Simulation summary

When C7H6Cl2OS [P212121] is calculated with r2SCAN+rVV10, the ΔHf is -0.1 eV atom⁻¹.
We ran r2SCAN+U on Rb2AgCeBr6 [P21/c] and found that its ΔHf is -1.8 eV atom⁻¹.